{"formula": "oxygen vacancy in amorphous InGaZnO4", "case": "realization no. 2 of the 168-atom cell", "xc": "HISS", "remark": "a learned potential made the glass; not checked against measurements", "long-range migration barrier from the deepest site (charge +2) [eV]": 1.58}